DFT results

PBEsol on HSE06 geometries predicts that the Cl–H complex (Cl_C–H_i) in 4H-silicon carbide (4H polytype, charge +1, spin 1/2, on the quasi-cubic site of C, about C1 symmetry, nucleus: C with 4 Si at 1.86 to 1.89 Å, 4.36 Å from the atom with the most spin) has an isotropic ¹³C hyperfine coupling constant of 48.7 MHz, a dipolar part of the ¹³C hyperfine interaction, (A∥ − A_iso)/2 of 0.81 MHz and a spin density integrated over the atom's Voronoi cell of 0.016 electrons.